Computed values

BuSH adsorbed on Ru(0001), with a quarter layer of O in hcp hollows (2×2), coverage 0.99 per nm², intact by vdW-DF2 -> closest bonding distance of adsorbate S to surface Ru 2.55 angstrom
MeSH adsorbed on bare RuAl(110), molecular adsorption, coverage 1.00 nm⁻² by r²SCAN+rVV10 (remark: at best metastable, as a reacted form is lower in r2SCAN+rVV10) -> closest bonding distance of adsorbate S to surface Ru 2.30 angstrom, maximum change in S–H bond length upon adsorption 0.019 angstrom, maximum change in S–C bond length upon adsorption 0.014 angstrom, maximum change in C–H bond length upon adsorption 0.002 angstrom